First-principles data

1. oxygen vacancy near the a-Al₂O₃/a-InGaZnO₄ interface, 2.4 Å deep in the a-InGaZnO₄ layer measured from interface 1, bonded to 2 Ga and 1 Zn: HSE06 (remark: one site in one model; a metastable level; the glass itself may hold the carrier; this method missed its lab check) (+1/0) charge transition level above the a-InGaZnO₄ VBM 2.35 eV, conduction band minimum of amorphous InGaZnO₄ minus the (+1/0) charge transition level 0.27 eV, (+1/0) charge transition level above the a-Al₂O₃ VBM 1.94 eV, conduction band minimum of amorphous Al₂O₃ minus the (+1/0) charge transition level 3.50 eV
2. an O vacancy near the interface of amorphous SiO2 on amorphous InGaZnO4, 1.2 Å into the amorphous InGaZnO4 from interface 2, at a site bonded to 3 In: HISS (remark: one site in one model; the glass itself may hold the carrier; includes a wider rearrangement of the stack; not converged with the cell's size; a lower structure may be missing; the same calculation in HSE06 missed its lab check) (+2/0) charge transition level above the a-InGaZnO₄ VBM 2.69 eV